HSE06 predicts that Hf2Co6C (#225) has a net spin moment of 0.24 μB/atom.

OFR2 predicts that SrCoGaO6 (#149) has a net spin moment of 0.44 μB/atom.

HSE12s gives TiCo (#221) (remark: doubtful) a net spin moment of 0.44 μB/atom.

r2SCAN+rVV10 predicts that V2Ti4C3N3 (#156) has a net spin moment of 0.21 μB/atom.

r2SCAN gives Hf2Co3Ni4 (C2/m) (-2.4% biaxial strain in the (010) plane) a net spin moment of 0.47 μB/atom.

HSE06 predicts that Cr3NbHf2N6 (#156) (external pressure of 7.5 GPa) has a net spin moment of 0.62 μB/atom.

HLE17 predicts that C5H13Cl3N2Mn (#4) has a net spin moment of 0.21 μB/atom.

PBEsol gives FeCoPdMn (#119) (constrained to the FePtPdMn lattice) a net spin moment of 0.09 μB/atom.

SCAN+rVV10 predicts that ScPd2Co (P4/mmm) has a net spin moment of 0.43 μB/atom.

rVV10 predicts that SnZrVTe6 (#8) has a net spin moment of 0.10 μB/atom.

r2SCAN gives Co3Al2Se6 (R3) (spins up-up-down) a net spin moment of 0.27 μB/atom.

AM05 predicts that FeZn6 (Fm-3m) (spins ferromagnetic) has a net spin moment of 0.16 μB/atom.